Computed values

We ran r2SCAN on CrF4Rb2 in I4/mmm, #139 and found that its density is 4.022 g/cm³, its mean distance to the nearest neighbour is 2.264 Å, its lattice constant a is 4.291 Å, its lattice constant c is 13.41 Å and its mean distance from the F site to its first shell of neighbours is 2.094 Å.

When Si2YZn2 in C2/m, #12 is calculated with PBEsol (remark: without LO-TO splitting), the top optical phonon is 419 cm⁻¹.

When Pb3HgSTe3 in Amm2 is calculated with r2SCAN, the volume is 33.3 Å³ per atom.

When ordered Zn0.75Hg0.25Se in Cm, #8 is calculated with PBEsol, the hole mass (harmonic mean over directions) is 0.150 m_e, the shear modulus (Hill average) is 23.08 GPa, the Young's modulus (Hill average) is 61.40 GPa, the highest zone-centre vibration of the computed cell is 216.9 cm⁻¹, the energy of mixing from ZnSe and HgSe in the P63mc structure is 18.79 meV/atom and the Poisson's ratio (Hill average) is 0.330.

When LaY2LuO6 in P3m1 (-1.5% biaxial strain in the (0001) plane) is calculated with MACE-MPA-0 (machine-learned potential), the volume is 14.0 Å³ per atom.

We ran HSE06 on AtFr in Pm-3m, #221 and found that its calculated band gap is 3.40 eV.

When ordered NiSn1.25Ge0.75 in P-43m, #215 is calculated with PBEsol, the bulk modulus is 105 GPa.

We ran PBEsol on C3SSe2Y6 in C2/m, #12 (at 3 GPa) (remark: without LO-TO splitting) and found that its top optical phonon is 468 cm⁻¹.